PBEsol gives O-site N (N_O) (3-fold site) in SrCuO2 [Cmcm] (1/16 substitution) a density of states within about 0.4 eV of the Fermi energy of 0.223 states/eV per atom.
mBEEF predicts that a (001)-oriented MgZnS2 surface [Pnma] (13.7 Å thick film) (remark: doubtful: it includes the strain energy of another functional's geometry) has a γ_surf of 0.49 J/m^2.
LDA gives Co3Ni [Pmmn] a total magnetic moment per atom of 1.34 μB per atom.
MACE-MPA-0 (machine-learned potential) gives Zr3Sc5Fe2Co6 [C2] a G_Hill of 53.96 GPa, an aggregate Young's modulus Y (VRH) of 141.2 GPa, a highest zone-center phonon frequency of the computed cell of 236.8 cm⁻¹, a formation energy referenced to the I4/mmm phases of Sc4FeCo3 and Zr4FeCo3 of -30.19 meV per atom, a Poisson's ratio (Voigt–Reuss–Hill average) of 0.309 and a longitudinal wave velocity of the polycrystalline aggregate of 5.514 km/s.
MACE-MPA-0 (machine-learned potential) predicts that the (10-10) surface of Ba2Al [P-62m] (7.6 Å film) has a γ_surf of 0.33 J/m^2.
HSE06 predicts that Ba-site La (La_Ba) in BaV3O8 [P2_1/m] (1/4 substitution) (remark: doubtful) has a computed largest gap near EF of 1.954 eV.
PBEsol predicts that Se-site I (I_Se) in Mg2CuGaSe4 [I-42m] (1/20 substitution) (remark: doubtful: the moment doesn't fit the electron count, so bands are partly filled on this k-mesh) has a net spin magnetization integrated over the cell of 0.602 Bohr magnetons and a largest local spin magnetic moment μ_spin of 0.122 Bohr magnetons.
rVV10 predicts that the neutral S self-interstitial (S_i) in WVS2Se2 [Pm] (relative to the pure elements, supercell of 24 atoms) has a formation energy E_f of 1.44 eV.